Computed values

Compound	Space group	Functional	Result
PdSiTe₄	Cmc2₁, #36	r2SCAN+rVV10	plasma frequency 1.47 eV; √⟨v_F²⟩ 2.79 ×10⁵ m/s; ρ·λ 72.4 ×10⁻¹⁶ Ω m²; min. plasma freq. 1.18 eV; ω_p,max 1.85 eV; product of bulk resistivity and mean free path (ρ_0λ) along the optimal axis 52.5 ×10⁻¹⁶ Ω m²
CrCsF₆Rb₂	P-1, #2	r2SCAN+U	site-projected magnetic moment of Cr 2.42 μ_B
Li4CoIrO6	C2	r2SCAN+U	average Bader volume per Li atom 2.9 Å³; average Bader volume per Co atom 7.2 Å³; average Bader volume per Ir atom 11.1 Å³; average Bader volume per O atom 12.3 Å³
C₁₇H₁₄N₂O₂	P-1, #2	r2SCAN+rVV10 shifted to the HSE06 gap	index of refraction at 48° to the b-axis for a wavelength of 589 nm 1.71; refractive index at 589 nm at 9° to the c axis 1.87; real part of the refractive index at 589 nm with the electric field 31° off the a axis 2.02
Ba₃Mg₃Sr	Cmmm, #65	r²SCAN	cell volume per atom 45.9 Å3/atom
K₃LaS₆U₂	C2/m, #12	r2SCAN+rVV10	m_e* 0.34 m_0
Na2Cu2Si4O11	P-1	r²SCAN	spacing between the uppermost valence band and the next one of like spin 0.11 eV
sternbergite (AgFe₂S₃)	Cmce, #64	r²SCAN	electron mass parallel to the a-axis 0.82 m_0; conduction-band effective mass along c 1.6 m_0; m_e*[010] 2.1 m_0
ordered LaTe₀.₂₅S₀.₇₅	P6₃/mmc, #194	r2SCAN+rVV10	average Bader volume per La atom 23.3 Å³; average Bader volume per Te atom 40.6 Å³; average Bader volume per S atom 28.2 Å³
AuMgSc	Pnma, #62	r²SCAN	mean net atomic charge of Sc from Bader analysis 1.55 e; mean net atomic charge of Mg from Bader analysis 1.44 e; mean net atomic charge of Au from Bader analysis -2.99 e
CsSeTe₂YZn	Cmcm, #63	r2SCAN+rVV10	principal component of the electric field gradient at the selenium site 13.4 ×10²¹ V/m²; Se quadrupolar asymmetry parameter η_Q 0.24
N₂NiTi₄	Cmcm, #63	r²SCAN	plasma frequency 3.18 eV; √⟨v_F²⟩ 2.78 ×10⁵ m/s; ρ·λ 14.2 ×10⁻¹⁶ Ω m²; min. plasma freq. 2.15 eV; ω_p,max 4.12 eV; product of bulk resistivity and mean free path (ρ_0λ) along the optimal axis 8.83 ×10⁻¹⁶ Ω m²
AlBiCaO₄	Cmcm, #63	r²SCAN	m_e* 0.94 m_0
La₃Ni₂PtZn₃	P-62m, #189	r²SCAN	unscreened Drude plasma frequency ħω_p 3.67 eV; minimum unscreened plasma energy over polarizations 3.32 eV; ħω of the lowest plasmon 11.85 eV; localised surface plasmon Q factor (−ε_1/ε_2) for 633 nm light 0.23; total solar absorptance of an opaque surface 37 %; T_lum (film thickness 10 nm) 27 %
TlCoVCl6	C2	r2SCAN+U+rVV10	hole effective mass at 2° from [10−1] 5.2 m_0; m*_h,b 12 m_0; hole effective mass at 8° from [101] 20 m_0
C₃₂H₂₄N₂O₈Rh₂	C2/m, #12	r2SCAN+rVV10	m_e*[010] 0.96 m_0